Simulation summary

crystal, symmetry, case, theory, remark, density of states within about 0.4 eV of the Fermi level [states/eV per atom]
Ta3Ti, Fm-3m, -, DFT (r2SCAN), -, 1.514
strontium pernitride (SrN2), I4/mmm, "neutral vacant strontium site, periodic cell with 24 atoms", r2SCAN+D3(BJ), -, 0.507
LaRhSi3, I4mm, "antimony on the silicon site (5-fold site), 1/15 substitution", DFT-PBEsol, "doubtful: the average over energy may be far from the value at the Fermi level itself, and can even change the other way", 0.345
HfTa2C3, Immm, "boron on the carbon site (site 2 of 2), B doping level: 16.7%", vdW-DF-C09, -, 0.272
HfWN2, P-6m2, "neutral tungsten-on-hafnium antisite, periodic cell with 36 atoms", DFT (r2SCAN), -, 0.224
Si3GeSn2, Imm2, "neutral Si interstitial, 30-atom cell", DFT-PBE, -, 0.169
TiMoS2Se2, P3m1, -, DFT (LDA), doubtful, 0.266
Hf2CN, R-3m, -, DFT-PBEsol, -, 0.221